Simulation summary

1. (110)-oriented molybdenum with 3.6 × 10¹⁴ bromine atoms/cm² added to its bare surface, recoil ejection of MoBr from the surface, kick along the outward normal to the group MoBr as a whole with ligands that it shared with its neighbours, which has 10 Mo-Mo and 2 Br-Mo bonds to the surface and whose Mo lies 2.07 Å below the highest atom, 0.84 nm² cell at 0 K: RPBE on r2SCAN geometries (remark: the same calculation in r2SCAN missed its lab check on differences between elements' cohesive energies) unrelaxed removal energy of neutral MoBr (all atoms fixed) 7.57 eV
2. H/Si(110) at 1 ML on top Si sites, with an excess of 6.4 H per nm², recoil ejection of H from the surface, H knocked outward at 0° to the surface normal, no atom higher, 1 H-Si bond to the substrate, 1.25 nm² supercell at 0 K: HSE06 on r2SCAN geometries (remark: the same calculation in r2SCAN missed its lab check on differences between elements' cohesive energies) E_removal (neutral H to infinite separation, unrelaxed) 3.81 eV
3. reconstructed amorphous HfO2 with F, recoil ejection of O from the surface, 1.19 nm² slab at 0 K, O launched along the outward normal from 2.49 Å below the top atom, 2 bonds to substrate Hf: RPBE on r2SCAN geometries (remark: not checked against measurements; a learned potential made the glass) E_removal (neutral O to infinite separation, unrelaxed) 9.55 eV